Computed values

Compound & Space group & Case & Method & Remark & ΔE_rxn per atom removed (overall reaction) [eV] \\
\hline
bulk ZrF4 & C2/c & etch reaction ZrF4(s) + CH3COOH(g) → ZrF3(CH3COO)(g) + HF(g) & r2SCAN+rVV10 & - & 2.69 \\
bulk BaF2 & Fm-3m & etch reaction BaF2(s) + C2H6(g) → BaF(C2H5)(g) + HF(g) & HSE06-D3(BJ)//r2SCAN+rVV10 & only r2SCAN+rVV10 has a lab check's verdict & 6.86 \\
bulk LaCl3 & P63/m & etch reaction LaCl3(s) + 2 HBr(g) → LaClBr2(g) + 2 HCl(g) & RPBE//r2SCAN+rVV10 & only r2SCAN+rVV10 has a lab check's verdict & 1.41 \\
fluorinated monoclinic HfO2(-111) surface at a F coverage of 18.3 nm⁻² & - & reaction Hf* + 4 F* + 2 C2H6(g) → Hf vacancy + HfF2(C2H5)2(g) + 2 HF(g) at a top Hf atom (originally bonded to 6 F; already out on the surface, 6.3 Å from its lattice site), reconstructed surface, 1.31 nm² cell & ωB97M-V//r2SCAN+rVV10 & r2SCAN+rVV10 missed its lab check on which materials etch; the surface has many rebuilt forms, and lower ones may exist; the surface is metastable, as it has a lower form & 7.33 \\
ScF3(100) (5-fold-coordinated site) & - & reaction Sc* + 3 F* + 3 Htfac(g) → Sc vacancy + Sc(tfac)3(g) + 3 HF(g) (tfac = trifluoroacetylacetonate) at a top Sc atom (originally bonded to 5 F), periodic surface cell, 1.62 nm² in area & HSE06-D3(BJ)//r2SCAN+rVV10 & r2SCAN+rVV10 missed its lab check on which materials etch; includes a rearrangement of the surface; the vacancy's form may be peculiar to r2SCAN+rVV10 & 4.35 \\
amorphous-state HfOF2 & - & reaction Hf* + 4 F* + 3 SiH4(g) → Hf vacancy + HfH3F(g) + 3 SiH3F(g) at a top Hf atom (originally bonded to 6 F), periodic surface cell, 1.39 nm² in area & r2SCAN+rVV10 & this method missed its lab check on which materials etch; one site of one small amorphous model & 6.47 \\
(111) surface of SrF2 & - & reaction Sr* + 2 F* + 2 HI(g) → Sr vacancy + SrI2(g) + 2 HF(g) at a top Sr atom (originally bonded to 7 F), periodic surface cell, 1.29 nm² in area & rev-vdW-DF2//r2SCAN+rVV10 & r2SCAN+rVV10 missed its lab check on which materials etch & 5.74 \\
LiF bulk & Fm-3m & etch reaction LiF(s) + Htfac(g) → Li(tfac)(g) + HF(g) (tfac = trifluoroacetylacetonate) & ωB97M-V//r2SCAN+rVV10 & only r2SCAN+rVV10 has a lab check's verdict & 2.02 \\
delta-ZnCl2 (100) & - & reaction Zn* + 2 Cl* + 2 SMe2(g) → Zn vacancy + ZnCl2(SMe2)2(g) at a top Zn atom (originally bonded to 4 Cl), periodic surface cell, 1.82 nm² in area & RPBE//r2SCAN+rVV10 & not checked against measurements & 0.37 \\
fluorine-terminated rutile SnO2(110) at 9.3 F nm⁻² & - & reaction Sn* + 4 F* + 4 CF3COOH(g) → Sn vacancy + Sn(CF3COO)4(g) + 4 HF(g) at a top Sn atom (originally bonded to 5 O and 1 F), periodic surface cell, 1.29 nm² in area & HSE06-D3(BJ)//r2SCAN+rVV10 & r2SCAN+rVV10 missed its lab check on which materials etch; sensitive to the slab's thickness & 5.64 \\
α-AlF3, (11-20) surface & - & reaction Al* + 3 F* + 3 C2H6(g) → Al vacancy + Al(C2H5)3(g) + 3 HF(g) at a top Al atom (originally bonded to 5 F), periodic surface cell, 1.39 nm² in area & HSE06-D3(BJ)//r2SCAN+rVV10 & r2SCAN+rVV10 missed its lab check on which materials etch & 9.78 \\
(-111) crystal plane of beta-phase ZrF4, as a surface & - & reaction Zr* + 4 F* + 3 H(Me2amd)(g) → Zr vacancy + ZrF(Me2amd)3(g) + 3 HF(g) (Me2amd = N,N'-dimethylacetamidinate) at a top Zr atom (originally bonded to 6 F), periodic surface cell, 1.80 nm² in area & RPBE//r2SCAN+rVV10 & r2SCAN+rVV10 missed its lab check on which materials etch & 3.13 \\
NiCl2(10-14) with an extra NiCl2 formula unit & - & reaction Ni* + 2 Cl* + H2(g) → NiHCl(g) + HCl(g) at the added Ni atom (originally bonded to 4 Cl), periodic surface cell, 1.44 nm² in area & HSE06-D3(BJ)//r2SCAN+rVV10 & r2SCAN+rVV10 missed its lab check on which materials etch; its electronic state is in doubt & 2.91 \\
amorphous-state GaF3 & - & reaction Ga* + 3 F* + 3 H(Me2amd)(g) → Ga vacancy + Ga(Me2amd)3(g) + 3 HF(g) (Me2amd = N,N'-dimethylacetamidinate) at a top Ga atom (originally bonded to 5 F), periodic surface cell, 1.39 nm² in area & rev-vdW-DF2//r2SCAN+rVV10 & r2SCAN+rVV10 missed its lab check on which materials etch; one site of one small amorphous model & 2.56 \\
NiF2 bulk & P42/mnm & etch reaction NiF2(s) + 2 HNMe2(g) → Ni(NMe2)2(g) + 2 HF(g) & rev-vdW-DF2//r2SCAN+rVV10 & only r2SCAN+rVV10 has a lab check's verdict; its electronic state is in doubt & 2.35 \\
YF3(010) with an extra YF3 formula unit & - & reaction Y* + 3 F* + 2 SiCl4(g) → YFCl2(g) + 2 SiFCl3(g) at the added Y atom (originally bonded to 6 F), periodic surface cell, 1.66 nm² in area & RPBE//r2SCAN+rVV10 & r2SCAN+rVV10 missed its lab check on which materials etch & 1.13 \\
clean CoO(100) & - & reaction Co* + 2 HCl(g) + 2 CO(g) → Co vacancy holding 2 H + CoCl2(CO)2(g) at a top Co atom (originally bonded to 5 O), periodic surface cell, 1.42 nm² in area & rev-vdW-DF2//r2SCAN+rVV10 & not checked against measurements; a structure isn't fully relaxed; another spin state is close in energy; its electronic state is in doubt & -2.88 \\
(110) surface of ZnF2 & - & reaction Zn* + 2 F* + 2 THF(g) → Zn vacancy + ZnF2(THF)2(g) at a top Zn atom (originally bonded to 5 F), periodic surface cell, 1.65 nm² in area & rev-vdW-DF2//r2SCAN+rVV10 & not checked against measurements & 1.71 \\
CrF3(01-12) (5-fold-coordinated site) & - & reaction Cr* + 3 F* + CH4(g) → Cr vacancy + CrF2(CH3)(g) + HF(g) at a top Cr atom (originally bonded to 5 F), periodic surface cell, 1.27 nm² in area & r2SCAN+rVV10 & this method missed its lab check on which materials etch; includes a rearrangement of the surface & 7.69 \\
CuBr(110) & - & reaction Cu* + Br* + 2 pyridine(g) → Cu vacancy + CuBr(py)2(g) (py = pyridine) at a top Cu atom (originally bonded to 3 Br), 1.78 nm² cell & r2SCAN+rVV10 & not checked against measurements; the whole slab distorted, so it may not be the real surface & 0.17 \\
(10-14) surface of MnCl2 & - & reaction Mn* + 2 Cl* + 2 PEt3(g) → Mn vacancy + MnCl2(PEt3)2(g) at a top Mn atom (originally bonded to 5 Cl), periodic surface cell, 1.58 nm² in area & RPBE//r2SCAN+rVV10 & not checked against measurements & -0.38 \\
bulk MgO & Fm-3m & etch reaction MgO(s) + 2 HCl(g) + N2H4(g) → MgCl2(N2H4)(g) + H2O(g) & HSE06-D3(BJ)//r2SCAN+rVV10 & only r2SCAN+rVV10 has a lab check's verdict & 0.29 \\
CoCl2(10-14) with an extra CoCl2 formula unit & - & reaction Co* + 2 Cl* + 2 CO(g) → CoCl2(CO)2(g) at the added Co atom (originally bonded to 4 Cl), periodic surface cell, 1.49 nm² in area & rev-vdW-DF2//r2SCAN+rVV10 & not checked against measurements; another spin state is close in energy & -1.07 \\
MgF2(110) & - & reaction Mg* + 2 F* + Hacnac(g) → Mg vacancy + MgF(acnac)(g) + HF(g) (acnac = 4-iminopent-2-en-2-olate) at a top Mg atom (originally bonded to 5 F), 1.58 nm² cell & HSE06-D3(BJ)//r2SCAN+rVV10 & r2SCAN+rVV10 missed its lab check on which materials etch & 5.28 \\
fluorinated β-Ga2O3(010), with 11.6 F per nm² & - & reaction Ga* + 3 F* + 3 Htfac(g) → Ga vacancy + Ga(tfac)3(g) + 3 HF(g) (tfac = trifluoroacetylacetonate) at a top Ga atom (originally bonded to 3 F and 2 O), 1.37 nm² cell & RPBE//r2SCAN+rVV10 & r2SCAN+rVV10 missed its lab check on which materials etch; the surface is metastable, as it has a lower form & 2.03 \\
FeF3(01-12) (5-fold-coordinated site) & - & reaction Fe* + 3 F* + 2 CH4(g) → Fe vacancy + FeF(CH3)2(g) + 2 HF(g) at a top Fe atom (originally bonded to 5 F), periodic surface cell, 1.33 nm² in area & r2SCAN+rVV10 & this method missed its lab check on which materials etch & 7.45 \\
surface-fluorinated α-Al2O3(0001), 10.2 F nm⁻² & - & reaction Al* + 3 F* + CH3SH(g) → Al vacancy + AlF2(SCH3)(g) + HF(g) at a top Al atom (originally bonded to 3 F and 3 O), reconstructed surface, 1.37 nm² cell & r2SCAN+rVV10 & this method missed its lab check on which materials etch; the surface has many rebuilt forms, and lower ones may exist & 5.52 \\
bulk CuI & F-43m & etch reaction CuI(s) + CH4(g) → Cu(CH3)(g) + HI(g) & HSE06-D3(BJ)//r2SCAN+rVV10 & only r2SCAN+rVV10 has a lab check's verdict & 4.80 \\
LaF3 bulk & P-3c1 & etch reaction LaF3(s) + 3 CF3COOH(g) → La(CF3COO)3(g) + 3 HF(g) & r2SCAN+rVV10 & - & 4.20 \\
bare rutile GeO2(110) & - & reaction Ge* + 4 Hhfac(g) → Ge vacancy holding 4 H + Ge(hfac)4(g) at a top Ge atom (originally bonded to 5 O), 1.43 nm² cell & r2SCAN+rVV10 & this method missed its lab check on which materials etch; sensitive to the slab's thickness & -1.29 \\
MgCl2 bulk & R-3m & etch reaction MgCl2(s) + 2 Hacnac(g) → Mg(acnac)2(g) + 2 HCl(g) (acnac = 4-iminopent-2-en-2-olate) & rev-vdW-DF2//r2SCAN+rVV10 & only r2SCAN+rVV10 has a lab check's verdict & 1.94 \\
CaO bulk & Fm-3m & etch reaction CaO(s) + 2 HCl(g) + 2 pyridine(g) → CaCl2(py)2(g) + H2O(g) (py = pyridine) & r2SCAN+rVV10 & - & -1.45 \\